Simulation summary

cubic ZrCu₂Zn [Fm-3m, cubic], (331) slab; r²SCAN+rVV10; electron work function: 4.38 eV
tetragonal LaOs₄B₄ [P4₂/n, tetragonal], (100) slab; r²SCAN+rVV10; electron work function: 5.09 eV
cubic LiNi₂Si [Fm-3m, cubic], (110) slab, spin-unpolarized; DFT-r2SCAN; electron work function: 4.02 eV
orthorhombic Zr₂Ir₂Zn [Immm, orthorhombic], (001) slab; DFT-r2SCAN; electron work function: 3.23 eV
cubic Zn₁₆S₁₅Cl [I-43m, cubic], (100) slab; DFT-r2SCAN; electron work function: 4.60 eV
AlB2-type HfB₂ [P6/mmm, hexagonal], (11-22) slab; r²SCAN+rVV10; electron work function: 4.01 eV; vs expt.: HfB2 (P6/mmm): work function 3.6 eV (298 K)
cubic LiRhIn₂ [Fm-3m, cubic], (110) slab; r²SCAN+rVV10; electron work function: 4.19 eV
tetragonal LaMg₂Si₂ [P4/mmm, tetragonal], (111) slab; DFT-r2SCAN; electron work function: 3.80 eV
tetragonal YMg₂Ga₂ [P4/mmm, tetragonal], (110) slab; DFT-r2SCAN; electron work function: 4.06 eV
hexagonal NbB₂, (11-22) slab; r²SCAN+rVV10; electron work function: 4.40 eV; vs expt.: NbB2 (P6/mmm): work function 3.65 eV (probably effective work function, thermionic emission)
cubic LiSc₂Re [Fm-3m, cubic], (111) slab; DFT-r2SCAN; electron work function: 3.11 eV
tetragonal Sc₂Au₂Sn [P4/mbm, tetragonal], (201) slab; DFT-r2SCAN; electron work function: 3.69 eV